Calculated properties

With GGA-PBEsol, we obtain for yttrium-doped ZrO2 in the polar Pca2_1 phase, Y on 6.25% of cation sites with compensating V_O on 1.56% of O sites ((111) film with ε_xx = ε_yy = +2% in the film plane, one quasirandom Zr30Y2O63 supercell, monodomain, index 1 for the long axis, index 3 for the polarization direction relative to fluorite) (remark: not checked against measurements) a piezoelectric constant d33,f of a clamped film (along its normal) of 1.57 pm/V. Calculations on w-GaN:Y with Y at 8.33% of cation sites (film orientation (0001), -1% biaxial strain, single quasi-random Ga44Y4N48 supercell, mono-domain) with r²SCAN (remark: the same calculation in r2SCAN+rVV10 missed its lab check) yield a piezoelectric constant d33,f of a clamped film (along its normal) of 2.59 pm/V. With r²SCAN+rVV10, we obtain for polar Pca2₁ orthorhombic ZrO2 (ε_biax = +3%, (011) film, monodomain, axes: 1 long, 3 along P (P = 0 in fluorite)) (remark: not checked against measurements) a piezoelectric constant d33,f of a clamped film (along its normal) of -3.84 pm/V. Calculations on w-AlN:In with In at 8.33% of cation sites (film orientation (0001), -2% biaxial strain, single quasi-random Al44In4N48 supercell, mono-domain) with r²SCAN+rVV10 (remark: this method missed its lab check) yield a piezoelectric constant d33,f of a clamped film (along its normal) of 2.61 pm/V. With r²SCAN, we obtain for w-ZnO:Mg with Mg at 16.7% of cation sites (film orientation (0001), 0% biaxial strain, single quasi-random Zn40Mg8O48 supercell, mono-domain) (remark: the same calculation in r2SCAN+rVV10 missed its lab check) a piezoelectric constant d33,f of a clamped film (along its normal) of 6.27 pm/V. Calculations on gadolinium-doped Hf0.5Zr0.5O2 in the polar Pca2_1 phase, Gd on 6.25% of cation sites with compensating V_O on 1.56% of O sites ((001) film with ε_xx = ε_yy = -1% in the film plane, one quasirandom Hf15Zr15Gd2O63 supercell, monodomain, index 1 for the long axis, index 3 for the polarization direction relative to fluorite) with GGA-PBEsol (remark: not checked against measurements) yield a piezoelectric constant d33,f of a clamped film (along its normal) of -3.11 pm/V. Calculations on w-GaN:B with B at 16.7% of cation sites (film orientation (0001), +3% biaxial strain, single quasi-random Ga40B8N48 supercell, mono-domain) with r²SCAN+rVV10 (remark: this method missed its lab check) yield a piezoelectric constant d33,f of a clamped film (along its normal) of 2.82 pm/V. Calculations on (Li, Sc)-codoped w-ZnO with Li on 25% and Sc on 25% of cation sites (zero stress, single Zn24Li12Sc12O48 SQS, monodomain state) with LDA (remark: the same calculation in r2SCAN+rVV10 missed its lab check) yield a piezoelectric constant d33,f of a clamped film (along c) of 27.47 pm/V. Calculations on gadolinium-doped Hf0.5Zr0.5O2 in the polar Pca2_1 phase, Gd on 12.5% of cation sites with compensating V_O on 3.12% of O sites ((111) film with ε_xx = ε_yy = 0% in the film plane, one quasirandom Hf14Zr14Gd4O62 supercell, monodomain, index 1 for the long axis, index 3 for the polarization direction relative to fluorite) with LDA (remark: not checked against measurements) yield a piezoelectric constant d33,f of a clamped film (along its normal) of 1.48 pm/V. With r²SCAN+rVV10, we obtain for strontium-doped Hf0.5Zr0.5O2 in the polar Pca2_1 phase, Sr on 3.12% of cation sites with compensating V_O on 1.56% of O sites ((001) film with ε_xx = ε_yy = +3% in the film plane, one quasirandom Zr16Hf15SrO63 supercell, monodomain, index 1 for the long axis, index 3 for the polarization direction relative to fluorite) (remark: not checked against measurements) a piezoelectric constant d33,f of a clamped film (along its normal) of -8.98 pm/V. Calculations on w-AlN:In with In at 33.3% of cation sites (film orientation (0001), -1% biaxial strain, single quasi-random Al32In16N48 supercell, mono-domain) with r²SCAN+rVV10 (remark: this method missed its lab check) yield a piezoelectric constant d33,f of a clamped film (along its normal) of 3.23 pm/V. With GGA-PBEsol, we obtain for polar orthorhombic (Pca21) ZrO2 with Sr on 3.12% of the cation sites and compensating vacancies on 1.56% of the O sites ((111) film at +3% biaxial strain, one quasi-random Zr31SrO63 cell, single domain, axis 1 the long one and 3 along the polarization as counted from fluorite) (remark: not checked against measurements) a piezoelectric constant d33,f of a clamped film (along its normal) of 12.68 pm/V. With r²SCAN, we obtain for w-AlN:Sc with Sc at 8.33% of cation sites (film orientation (0001), 0% biaxial strain, single quasi-random Al44Sc4N48 supercell, mono-domain) (remark: not checked against measurements) a piezoelectric constant d33,f of a clamped film (along its normal) of 5.12 pm/V. Calculations on Mo-doped polar orthorhombic (Pca2_1) Hf0.5Zr0.5O2 with Mo on 12.5% of the cation sites and compensating vacancies on 6.25% of the cation sites (cell and ions relaxed to zero stress, single Zr14Hf12Mo4O64 SQS cell, single-domain state, 1 along the long axis, 3 along P measured from the fluorite phase) with GGA-PBEsol (remark: not checked against measurements; functionals disagree widely) yield a piezoelectric constant d33,f of a clamped film (along c) of -3.01 pm/V. Calculations on (Mg, Ta)-codoped w-AlN with Mg on 16.7% and Ta on 8.33% of cation sites (film orientation (0001), -2% biaxial strain, single quasi-random Al36Mg8Ta4N48 supercell, mono-domain) with r²SCAN (remark: the same calculation in r2SCAN+rVV10 missed its lab check) yield a piezoelectric constant d33,f of a clamped film (along its normal) of 3.80 pm/V. Calculations on Pca2₁ ZrO2 with 6.25% Si on the cation sites (cell and ions relaxed to zero stress, single Zr30Si2O64 SQS cell, single-domain state, 1 along the long axis, 3 along P measured from the fluorite phase) with r²SCAN (remark: not checked against measurements; the polar phase is strongly distorted) yield a piezoelectric constant d33,f of a clamped film (along c) of -4.85 pm/V. With r²SCAN, we obtain for polar orthorhombic (Pca21) HfO2 with N on 3.12% of the anion sites and compensating vacancies on 1.56% of the O sites ((111) film, biaxial misfit strain 0%, Hf32O61N2 computational cell, one domain, axis 1 longest, P defined relative to fluorite and pointing along axis 3) (remark: not checked against measurements) a piezoelectric constant d33,f of a clamped film (along its normal) of -1.61 pm/V. Calculations on w-GaN:Sc with Sc at 58.3% of cation sites (zero stress, single Sc28Ga20N48 SQS, monodomain state) with r²SCAN+rVV10 (remark: this method missed its lab check) yield a piezoelectric constant d33,f of a clamped film (along c) of 35.41 pm/V. With r²SCAN, we obtain for Pca2₁ Hf0.5Zr0.5O2 with 12.5% Ce on the cation sites ((111) film with ε_xx = ε_yy = -2% in the film plane, one quasirandom Hf14Zr14Ce4O64 supercell, monodomain, index 1 for the long axis, index 3 for the polarization direction relative to fluorite) (remark: not checked against measurements) a piezoelectric constant d33,f of a clamped film (along its normal) of -4.73 pm/V. Calculations on wurtzite AlN ((0001) film at +2% biaxial strain, single domain) with r²SCAN (remark: not checked against measurements) yield a piezoelectric constant d33,f of a clamped film (along its normal) of 5.70 pm/V. Calculations on polar orthorhombic (Pca21) HfO2 with uncompensated vacancies on 3.12% of the O sites ((111) film at -2% biaxial strain, Hf32O62 cell, single domain, axis 1 the long one and 3 along the polarization as counted from fluorite) with GGA-PBEsol (remark: not checked against measurements) yield a piezoelectric constant d33,f of a clamped film (along its normal) of -2.42 pm/V. Calculations on silicon-doped wurtzite Al0.75Sc0.25N (6.25% of the cation sites) with 2.08% compensating cation vacancies (film orientation (0001), 0% biaxial strain, single quasi-random Al32Sc12Si3N48 supercell, mono-domain) with GGA-PBEsol (remark: the same calculation in r2SCAN+rVV10 missed its lab check) yield a piezoelectric constant d33,f of a clamped film (along its normal) of 10.90 pm/V. With r²SCAN+rVV10, we obtain for w-Al0.75Sc0.25N:Ga with Ga at 8.33% of cation sites (film orientation (0001), +2% biaxial strain, single quasi-random Al32Sc12Ga4N48 supercell, mono-domain) (remark: this method missed its lab check) a piezoelectric constant d33,f of a clamped film (along its normal) of 13.14 pm/V. With GGA-PBEsol, we obtain for lanthanum-doped ZrO2 in the polar Pca2_1 phase, La on 6.25% of cation sites with compensating V_O on 1.56% of O sites ((001) film with ε_xx = ε_yy = +2% in the film plane, one quasirandom Zr30La2O63 supercell, monodomain, index 1 for the long axis, index 3 for the polarization direction relative to fluorite) (remark: not checked against measurements) a piezoelectric constant d33,f of a clamped film (along its normal) of -6.95 pm/V.